Calculated properties

Crystal & Symmetry & Case & Theory & Ionization potential [eV] \\
\hline
C2 Mg1 & P4$_{2}$/mnm, No. 136 & (110) face, 13.9 Å thick & DFT (PBEsol) & 6.35 \\
K2CdCl4 & C2/m & (100) surface, 11.5 Å film & r2SCAN meta-GGA & 6.49 \\